La3FeAl2O9 (space group P4/mmm), at p = 4 GPa
functional: DFT-LDA
remark: doubtful: the k-mesh, or the interpolation on it, may be too coarse
magnetic moment per atom: 0.2 Bohr magnetons per atom

NdTe (neodymium monotelluride) (space group Fm-3m)
functional: DFT-LDA
magnetic moment per atom: 2.0 Bohr magnetons per atom

K3ErI6 (space group Fm-3m)
functional: HSE
magnetic moment per atom: 0.3 Bohr magnetons per atom

CoPtPdNi (space group Cmmm), [001] axis strained uniaxially by +1.5%
functional: GGA-PBE
magnetic moment per atom: 0.8 Bohr magnetons per atom

MnAs2O6 (space group P-31m)
functional: PBEsol+U
magnetic moment per atom: 0.6 Bohr magnetons per atom

Fe3CoPtNi (space group P3m1)
functional: DFT-LDA
magnetic moment per atom: 1.5 Bohr magnetons per atom

Co4NiGe (space group P-6m2)
functional: MS2
magnetic moment per atom: 1.1 Bohr magnetons per atom

SrBaRu2O6 (space group Fm-3m), at 8 GPa
functional: GGA-PBEsol
magnetic moment per atom: 0.3 Bohr magnetons per atom